Q: What does PBEsol give for a Ca$_3$PtAl$_3$Sn$_2$(10$\bar{1}$0) slab (No. 189) (6.3 Å thick film)?
A: The computed E$_g$ is 0.00 eV.

Task: estimate the GAM result for Pt5B2 (C2/c).
Answer: computed E$_g$ 0.00 eV

Q: What does vdW-DF2 give for a NbCo$_6$Al$_5$(010) slab (No. 65) (12.2 Å thick film)?
A: The computed E$_g$ is 0.00 eV.

Q: What does HSE06 give for a slab model of the (010) surface of MnPdTe$_4$ (~8 Å thick ({11-20} of the parent hexagonal lattice), outermost Mn replaced by Fe)?
A: The computed E$_g$ is 0.00 eV.

Q: What does r2SCAN+D3(BJ)-ATM give for a CsLaTe$_2$(11$\bar{2}$0) slab (No. 166) (14.1 Å thick film)?
A: The computed E$_g$ is 1.84 eV.

Q: What does HISS give for K2CaSn2S4 (C2/m)?
A: The computed E$_g$ is 1.86 eV.

Task: estimate the PBEsol result for a SrCuBiSe$_3$(010) slab (No. 11) (6.1 Å thick film).
Answer: computed E$_g$ 0.80 eV

Task: estimate the PBEsol result for a Zr$_3$FeAl$_3$Si$_2$(10$\bar{1}$0) slab (No. 189) (11.4 Å thick film).
Answer: computed E$_g$ 0.00 eV

Task: estimate the r2SCAN+SOC result for an orthorhombic perovskite ZnGeO$_3$(100) slab (7.6 Å thick film).
Answer: computed E$_g$ 2.09 eV

Q: What does LDA give for the (10-10) surface of Sc3Cu3SiGe2 (P-62m) (5.6 Å film)?
A: The computed E$_g$ is 0.00 eV.

Q: What does mBEEF give for a Mg$_8$La(110) slab (No. 139) (20.3 Å thick film)?
A: The computed E$_g$ is 0.00 eV.

Q: What does HSE06 give for a BPSe$_4$(100) slab (No. 82) (11.2 Å thick film)?
A: The computed E$_g$ is 2.12 eV.

Task: estimate the HSE12s result for a Cd$_2$Hg$_2$ZnS$_5$(010) slab (No. 8) (6.1 Å thick film).
Answer: computed E$_g$ 2.41 eV

Q: What does HSEsol give for a (100) film of Tl2HSBr (about 12 Å thick (on the ordered crystal's own axes), with Cs for the outermost Tl)?
A: The computed E$_g$ is 2.63 eV.

Q: What does revTPSS give for a LiSbO$_3$(11$\bar{2}$0) slab (No. 167) (10.4 Å thick film)?
A: The computed E$_g$ is 1.50 eV.

Q: What does HSE06 give for a slab model of the (010) surface of Sc$_3$In$_2$Se$_6$ (thickness ≈ 12 Å, indices referred to the ordered cell, Bi substituted for the outermost In)?
A: The computed E$_g$ is 0.00 eV.

Task: estimate the HISS+SOC result for a Pb$_2$SnSeTe$_2$(11$\bar{2}$0) slab (No. 156) (8.9 Å thick film).
Answer: computed E$_g$ 1.12 eV

Q: What does LDA give for a Zr$_3$Cu$_4$Al$_2$(110) slab (No. 12) (7.6 Å thick film)?
A: The computed E$_g$ is 0.00 eV.

Q: What does HSE12s give for an AuCoO$_2$(11$\bar{2}$0) slab (No. 166) (10.0 Å thick film)?
A: The computed E$_g$ is 1.10 eV.

Q: What does HSE06 give for a NaF$_3$(11$\bar{2}$0) slab (No. 166) (3.7 Å thick film)?
A: The computed E$_g$ is 4.83 eV.

Q: What does HSE06 give for a melilite-type Be$_2$Y$_2$SiO$_7$(100) slab (10.9 Å thick film)?
A: The computed E$_g$ is 5.56 eV.

Q: What does HSEsol give for a Mg$_2$HgZnTe$_4$(11$\bar{2}$0) slab (No. 156) (6.7 Å thick film)?
A: The computed E$_g$ is 2.58 eV.

Q: What does HSE06 give for a slab model of the (101) surface of BaSr$_2$In$_3$ (~8 Å thick ({310} of the parent cubic lattice), outermost In replaced by Al)?
A: The computed E$_g$ is 0.00 eV.

Task: estimate the HSE06 result for Au$_4$InSnSb$_2$ (No. 69).
Answer: computed E$_g$ 0.00 eV